Calculated properties

formula; case; theory; remark; change in specific resistance relative to the clean grain boundary [fΩ m²]; areal resistance [fΩ m²]; mean probability of electron backscattering at the interface [%]; Landauer conductance per unit area [×10¹⁵ S/m²]
RuAl (CsCl-type) Σ9[11̄0](221) STGB with Mn on Ru sites; solute coverage 3.75 atoms/nm²; PBEsol + Landauer transport; "the same calculation in r2SCAN missed its lab check on pure metals' clean boundaries; what a magnetic solute adds depends strongly on the functional; may not be converged"; 0.396; 1.21; 62.6; 0.5154
NiAl (CsCl-type) Σ9[11̄0](221) STGB with Mo on Al sites; solute coverage 1.35 atoms/nm²; LAK + Landauer transport; "the same calculation in r2SCAN missed its lab check on pure metals' clean boundaries; a lower structure may exist; may not be converged"; 0.11; 1.29; 57.8; 0.4469
Ni-containing Σ = 17 (530)[001] symmetrical tilt boundary in BCC Mo; replacing Mo, 3.46 solute atoms per nm²; LAK + Landauer transport; "the same calculation in r2SCAN missed its lab check on pure metals' clean boundaries; may not be converged"; -0.107; 0.830; 49.0; 0.5901
F at the Σ17 (410)[001] symmetric-tilt GB of fcc Cu; replacing Cu, 1.26 solute atoms per nm²; LAK + Landauer transport; "the same calculation in r2SCAN missed its lab check on pure metals' clean boundaries; may not be converged"; 0.118; 0.251; 22.1; 0.8814
interstitial H at the Σ5 (310)[001] symmetric tilt grain boundary in θ-CuAl2; solute coverage 2.2 atoms/nm²; LAK + Landauer transport; "the same calculation in r2SCAN missed its lab check on pure metals' clean boundaries; may include another fault beside the boundary; the solute hardly binds there; the solute's site lies off the boundary plane; may not be converged"; 0.075; 0.599; 35.2; 0.5881
Ta at the Σ3 (112) coherent twin (symmetric tilt about [11̄0]) in bcc W; replacing W, 8.13 solute atoms per nm²; LAK + Landauer transport; "the same calculation in r2SCAN missed its lab check on pure metals' clean boundaries; the solute hardly binds there; the solute's site lies off the boundary plane; may not be converged"; 0.34; 1.44; 51.4; 0.3558
(101)-twinned MnP-type NiSi with Si replaced by W at the twin boundary; solute coverage 0.99 atoms/nm²; LAK + Landauer transport; "the same calculation in r2SCAN missed its lab check on pure metals' clean boundaries; a lower structure may exist; may not be converged"; 0.2; 1.96; 54.7; 0.2797
O at the Σ9 (221)[1-10] symmetric tilt grain boundary in fcc Ir; substituting for Ir, 1.13 solute atoms per nm²; PBEsol + Landauer transport; "the same calculation in r2SCAN missed its lab check on pure metals' clean boundaries; may not be converged"; 0.051; 0.661; 56.6; 0.8569
Ru-for-Co substitution at the Σ3 (112)[11̄0] STGB of fluorite-structured CoSi₂; solute coverage 0.96 atoms/nm²; LAK + Landauer transport; "the same calculation in r2SCAN missed its lab check on pure metals' clean boundaries; may not be converged"; 0.14; 1.94; 61.0; 0.3144
Cl-doped (101̄3)[12̄10] symmetric tilt grain boundary in hcp Ru; replacing Ru, 4.5 solute atoms per nm²; PBEsol + Landauer transport; "the same calculation in r2SCAN missed its lab check on pure metals' clean boundaries; may not be converged"; 0.297; 0.617; 51.9; 0.8411
Cl at the Σ3 (111)[1-10] symmetric tilt grain boundary (coherent twin) in fcc Rh; substituting for Rh, 5.33 solute atoms per nm²; PBEsol + Landauer transport; "the same calculation in r2SCAN missed its lab check on pure metals' clean boundaries; may not be converged"; 0.29; 0.368; 44.8; 1.216
F at the Σ3 (112)[1-10] symmetric tilt grain boundary in fcc Al; substituting for Al, 2.56 solute atoms per nm²; LAK + Landauer transport; "the same calculation in r2SCAN missed its lab check on pure metals' clean boundaries; may not be converged"; 0.168; 0.518; 41.8; 0.8071